{"formula": "zinc-blende Si0.5Ge0.5", "case": "manganese at an interstitial site, ordered alloy, ground-state structure in each charge state", "xc": "HSE06", "remark": "the spin is unsure; a charge isn't stable at this strain; not checked against measurements", "ΔEf at +2% biaxial strain in the (001) plane, lowest-energy defect orientation, q = 0 [meV]": -131}
{"formula": "amorphous indium zinc oxide with an atomic In:Zn ratio of 5:1", "case": "In atom (bonded to 5 O; 2.66 Å from the defect) at interstitial H (charge -1; as a hydroxyl; nearest metals In at 2.4 Å, In at 2.7 Å, In at 2.7 Å, In at 2.7 Å and In at 2.8 Å)", "xc": "r2SCAN", "remark": "such values missed their lab check, which had only other elements; a learned potential made the glass; it may ionize in a larger cell; metals trap two of the electrons, and in HSE06 such forms are almost never as stable as charge +1; the sign means little, as η is near 1", "quadrupole coupling constant C_Q of ¹¹⁵In [MHz]": -79, "asymmetry parameter η of the electric field gradient tensor": 0.90}
{"formula": "amorphous-phase InGaZnO4", "case": "Ga atom (bonded to 4 O; 3.77 Å from the defect) at an O vacancy holding one H (charge -1; as H on metal; the missing O was bonded to 3 In and 1 Zn; nearest metals Zn at 1.6 Å, In at 1.9 Å, In at 2.4 Å, In at 2.4 Å and Ga at 3.5 Å)", "xc": "HSE06 on r2SCAN geometries", "remark": "such values missed their lab check; a learned potential made the glass; metals trap two of the electrons, and in HSE06 such forms are almost never as stable as charge +1", "⁷¹Ga quadrupole coupling C_Q (eQV_zz/h) [MHz]": 10.6}
{"formula": "gaseous MgCl(NH2)⁺", "case": "doublet, cation of: amidochloromagnesium", "xc": "ωB97X-D3(BJ)", "ZPE correction [eV]": 0.676, "lowest harmonic wavenumber ν̃_min [cm⁻¹]": 60, "largest harmonic wavenumber [cm⁻¹]": 3514}
{"formula": "a-InGaZnO (In:Ga:Zn = 3:1:2)", "case": "Zn atom (bonded to 5 O; 3.86 Å from the defect) at interstitial H (charge +1; as a hydroxyl; nearest metals Zn at 2.3 Å, Zn at 2.5 Å, Zn at 2.5 Å, In at 2.6 Å and In at 2.7 Å)", "xc": "r2SCAN", "remark": "not checked against measurements; a learned potential made the glass; without the cell's charged background, about 0.2 eV higher per unit of positive charge; with the core hole its sign may differ", "Zn 1s XPS binding energy shift (initial-state approximation) referenced to the mean of all Zn sites in the defect-free film [eV]": 0.14, "initial-state Zn 1s core-level shift (CLS) from the same atom's binding energy in the pristine structure [eV]": 0.07}
{"formula": "wurtzite-type AlN with dysprosium substituted on 33.3% of the cation sites", "case": "0 GPa, Al32Dy16N48 quasirandom supercell, single configuration", "xc": "r2SCAN+rVV10", "remark": "this method missed its lab check", "in-plane optical dielectric constant (perpendicular to c)": 5.27, "ion-clamped dielectric constant parallel to c": 5.35}
{"formula": "NH2⁺ formation by elimination of neutral ReO from gas-phase ReO(NH2)⁺", "xc": "ωB97M-V//ωB97X-D3(BJ)", "remark": "not checked against measurements; a ground state's spin is unsure; lacks the spin-orbit correction", "0 K dissociation energy [eV]": 7.32}
{"formula": "decomposition of the BN adsorbate to B and N adatoms on silicon-terminated TaSi2(10-12)", "xc": "optB88-vdW//rev-vdW-DF2", "remark": "not checked against measurements; the surface itself rearranges", "surface reaction energy ΔE, each adsorbate in its own cell [eV]": -0.21}